[GFN1-xTB (tight binding)] W3Se4STe (P1) (remark: doubtful: it relaxed to a cell whose proportions differ from the given one's by over 8%): directional harmonic mean hole mass ⟨1/mh*⟩⁻¹ = 0.515 m₀, highest zone-center phonon frequency of the computed cell = 388.4 1/cm, W₃S₅Te–W₃Se₅Te mixing energy (Cm endmembers as reference) = -11.09 meV per atom
[AM05] Y3Pd2Zn (P-3m1), (10-10) surface, 4.3 Å film: E_vac − EF = 2.14 eV
[DFT (r2SCAN)] thortveitite-type Sc2Ge2O7 (C2/m), Er substituting for Sc, 1 in 6: cell spin magnetic moment = 3 Bohr magnetons, maximum local spin moment = 2.927 Bohr magnetons
[r2SCAN+SOC] copper germanium sulphide (Cu₂GeS₃) (Imm2, No. 44), point defect Se_S (next to 3 Cu and 1 Ge), 1-in-15 replacement: N(E) within ~0.4 eV of EF = 0.121 states/eV per atom
[DFT (r2SCAN)] Cd3HgTe4 (P3m1), (11-20) surface, 4.6 Å film: ionization potential = 5.68 eV
[DFT (PBEsol)] VFeMnGeN (Fmmm, No. 69) (remark: doubtful): cell volume per atom = 10.9 Å³ per atom
[DFT (LDA)] PbCd₄S₃Se₂ (C2/m, No. 12): calculated HOMO-LUMO energy gap ΔEHL = 0.145 eV
[DFT (PBEsol)] Nb₃CN₂ (P6̄2m, No. 189), (101̄0) face, d_slab = 4.4 Å: surface energy = 3.00 J/m^2
[vdW-DF3-opt1] hexagonal tungsten mononitride (P6̄m2, No. 187), point defect As_W, 1-in-18 replacement: N(E) within ~0.4 eV of EF = 0.488 states/eV per atom
[DFT (r2SCAN)] V3GaN (Cmcm), neutral Ga-on-V antisite (site 2 of 2), 30-atom cell: N(E) within ~0.4 eV of EF = 0.667 states/eV per atom
[DFT (PBEsol)] YGaSe2 (R-3m), neutral Y vacancy, 28-atom cell: calculated widest band gap in the vicinity of the Fermi level = 0.315 eV, calculated HOMO-LUMO energy gap ΔEHL = 0.000 eV
[EAM (force field)] TaW (P1̄, No. 2), (0 0 1) face, d_slab = 9.1 Å: surface energy = 2.12 J/m^2